α-cristobalite SiO$_2$(101) surface with 4.9 single silanols/nm², etch step (*O)3Si(SH) + HF(g) + H2O(g) → (*O)2SiF(SH) + *OH + H2O(g) (HF breaking the Si-O back bond, with H2O as the proton's relay), computational cell spanning 1.63 nm² in the surface plane / rev-vdW-DF2//r2SCAN+rVV10 (remark: r2SCAN+rVV10 missed its lab check on barriers) / E(TS) − E(adsorbed reactants) 1.54 eV / transition-state energy minus the sum of the isolated reactant energies 0.22 eV / reverse activation energy relative to the adsorbed products 0.15 eV
F-terminated Si(100)-(2×1), one F per dimer atom, etch step (*Si)2SiF2 + F(g) → (*Si)SiF3 + *Si• (F• breaking the Si-Si back bond; once the site has reacted with 1 F2), simulation cell with a 1.18 nm² cross-section parallel to the surface / r2SCAN+rVV10 (remark: this method missed its lab check on barriers; no saddle was found; semilocal DFT tends to lower or remove radicals' barriers) / E$_{TS}$ − E$_{IS}$ 0.00 eV